DFT results

elemental silicon, Mn in an interstitial position (Mn_i), charge +2, spin 5/2, about Td symmetry, nucleus: Si with 4 Si at 2.35 to 2.36 Å, 4.54 Å from the atom with the most spin, mean of 12 alike by HSE06 hybrid DFT (remark: the isotropic part lacks core polarization) → weakest principal silicon-29 hyperfine coupling -0.80 MHz, median-magnitude eigenvalue of A(²⁹Si) -0.84 MHz, largest-magnitude principal value of the ²⁹Si hyperfine tensor -1.53 MHz